Simulation summary

Calculations on the reaction InCl3(CH3CN)* + 3 H* (on O) → In vacancy holding 3 H + InCl3(CH3CN)(g) at a top In atom (originally bonded to 5 O) on clean (111) surface of bixbyite In2O3 (surface area of 1.78 nm² per cell) with r²SCAN+rVV10 (remark: not checked against measurements; a state may be metastable; the last uptake includes an O atom's return to its site) yield a desorption energy of the etch product of 2.95 eV.
With r²SCAN, we obtain for an O atom (bonded to 2 In and 2 Ga; 3.09 Å from the defect) at an O vacancy (charge 0; the missing O was bonded to 1 Ga and 3 Zn; nearest metals Ga at 1.5 Å, Zn at 1.5 Å, Zn at 2.6 Å, Zn at 2.7 Å and Ga at 3.6 Å) in InGaZnO4 (amorphous) (remark: not checked against measurements; a learned potential made the glass; with the core hole its sign may differ) an initial-state O 1s binding-energy shift (relative to its element's mean in the defect-free film) of -0.04 eV and an initial-state O 1s binding-energy shift (relative to the same atom without the defect) of -0.18 eV.
Calculations on Ti(OiPr)4 adsorbed on hydroxylated monoclinic HfO2(-111), with 2.3 terminal OH and 2.3 bridging OH per nm² (molecular adsorption, coverage 0.57 nm⁻²) with r²SCAN+rVV10 yield a shortest bond from adsorbate Ti to surface O of 2.13 Å, a shortest bond from adsorbate O to surface Hf of 2.14 Å, a largest change in Ti-O bond length on adsorption of 0.217 Å and a largest change in C-O bond length on adsorption of 0.040 Å.
Calculations on Cl atom transfer from adsorbed RuCl2 to the Al-terminated RuAl(100) surface, leaving RuCl* with harmonic transition-state theory on r²SCAN+rVV10//rev-vdW-DF2 (remark: the same calculation in rev-vdW-DF2 missed its lab check on barriers) yield a log10 of the forward rate constant in s⁻¹ (200 °C) of 7.6, a log10 of the forward rate constant in s⁻¹ (300 °C) of 8.5, a log10 of the forward rate constant in s⁻¹ (400 °C) of 9.1 and a log10 of the backward rate constant in s⁻¹ (300 °C, per site at unit coverages) of 4.9.
With RPBE//r²SCAN+rVV10, we obtain for the etch step *OH + *OH → *O + H2O(g) (H2O forming from OH and a neighbouring OH; once the site has reacted with 2 HCl) on clean NiO(100) (surface area of 1.38 nm² per cell) (remark: not checked against measurements; no Hubbard U) a desorption energy of the gaseous product of -0.37 eV.
With r²SCAN, we obtain for an O atom (bonded to 3 In and 1 Zn at 1.97 to 2.34 Å) in amorphous In-Ga-Zn oxide (In:Ga:Zn = 2:1:1) (defect-free, quenched sample 3) (remark: such values missed their lab check; a learned potential made the glass) a quadrupole coupling C_Q of ¹⁷O of -2.03 MHz and a field-gradient asymmetry η of 0.54.
With transition-state theory on r²SCAN+rVV10, we obtain for the reaction SiH3CH3(g) → SiH2CH3* + H* (dissociative adsorption; SiH2CH3 goes to the C atom and H to the Si atom) at an atom of a step's edge and the lower terrace's nearest (bare Si and bare C) on stepped (000-1) surface of 4H-SiC (bilayer step height), all other surface sites capped by H (A = 2.62 nm² per surface cell) (remark: this method missed its lab check on barriers; a barrierless path may exist; a lower path may exist; the saddle may be that of another motion) a log10 of the rate of crossing the barrier in s⁻¹ (from the gas at 1 Torr, per free site, 1100 °C) of 3.6, a log10 of the rate of crossing the barrier in s⁻¹ (from the gas at 1 Torr, per free site, 1350 °C) of 3.4 and a log10 of the rate of crossing the barrier in s⁻¹ (from the gas at 1 Torr, per free site, 1600 °C) of 3.3.
Calculations on a defect pair of the Ga vacancy and the H interstitial in β-Ga2O3 (charge -1, spin 1/2, on the Ga site with 4 O at a mean 1.84 Å, about Cs symmetry, nucleus: Ga with 6 O at 1.95 to 2.05 Å, part of the defect, 3.66 Å from the atom with the most spin) with HSE06 (remark: the isotropic part lacks core polarization) yield an isotropic ⁶⁹Ga hyperfine coupling a of -1.71 MHz and an axial ⁶⁹Ga hyperfine coupling b (A∥ = a + 2b) of 0.39 MHz.
Calculations on the gas-phase dissociation ZrCp2Me2⁺ → ZrCp2Me + CH3⁺ with ωB97M-V//ωB97X-D3(BJ) (remark: not checked against measurements) yield a dissociation energy at 0 K of 4.67 eV.
With RPBE-D3//r²SCAN+rVV10, we obtain for AlEt3 adsorbed on α-cristobalite SiO2(101) with 4.9 Si-CH3 per nm² (molecular adsorption, coverage 0.61 nm⁻²) (remark: not checked against measurements; counts from the monomer, though the vapour can be largely dimers) an adsorption energy (negative if bound) of -0.61 eV.
With CCSD(T)//ωB97X-D3(BJ), we obtain for gaseous CH2NHMe (name: methylaminomethyl radical) an adiabatic ionization energy of 5.77 eV.
Calculations on a C atom (bonded to H, 2 C and Hf; one of 5 alike) of intact adsorbed HfCp(NMe2)3 on pristine p(2×2)-reconstructed Si(100) with buckled dimers (areal coverage of 0.85 per square nanometer) with HSE06 ΔSCF on r²SCAN+rVV10 geometries (remark: its lab check passed, but had no case like this; partly dissociated, with a bond stretched by over 18%; less sure, as electrons probably drifted into a level that the hole pulls down) yield a core-level C 1s binding energy (from the vacuum level of the adsorbate-free surface, calibrated to one measured line) of 290.42 eV.
With transition-state theory on ωB97M-V//r²SCAN+rVV10, we obtain for the reaction Ru(chd)(CO)3 → Ru(chd)(CO)2* + CO (Ru(chd)(CO)3 = tricarbonyl(1,3-cyclohexadiene)ruthenium) at a full inhibitor layer of acetylacetone (enol) (bound by Hacac + NH2* → C5H7O2* + NH3; 3.4 per nm²) on amorphous Si3N4 surface with 4.3 NH2 nm⁻² and 4.3 NH nm⁻² (A = 1.16 nm², P = 10 Pa) (remark: not checked against measurements; from a constrained structure, not a true saddle; its edge-sharing tetrahedra may be unusually reactive; one patch of a glass that a learned potential made; the slab has a lower form; with estimated vibrations) a log10 of the rate constant of the reaction from the adsorbed state in s⁻¹ (250 °C) of -37.9.
With RPBE, we obtain for the Nb impurity in the bcc-Mo Σ3(110) twist GB (A = 0.84 nm² per solute) (remark: the same calculation in r2SCAN missed its lab check) a segregation energy from a substitutional site in bulk Mo (negative if bound) (most stable site) of 0.05 eV.
Calculations on the fcc Cu(111) / Hf-terminated CuAl2-type Hf2Si(110) junction (layers listed bottom to top, 13:3 commensurate supercell, up to 0.9% strain, close-packed directions misaligned by 11° between successive crystals) with LAK + Landauer transport (remark: the same calculation in r2SCAN missed its lab check on sharp joins of pure metals; an idealized interface) yield a specific resistance of 3.89 fΩ m², a mean electron reflection probability (incident from the lower Cu) of 85.4 %, a mean electron reflection probability (incident from the upper Hf2Si) of 40.8 % and a Landauer conductance per area of 0.1624 ×10¹⁵ S/m².
Calculations on the gas-phase reaction Al(CH3CH(CH3)O)(N(CH3)2)2 → AlH(CH3CH(CH3)O)(N(CH3)2) + CH3NCH2 with PBE0-D3(BJ) (remark: the same calculation in ωB97M-V missed its lab check on main-group barriers; the saddle lies below the separated products) yield an activation enthalpy at 298 K (one step) of 172.0 kJ/mol and an activation entropy at 298 K and 1 bar (one step) of 4 J/(mol K).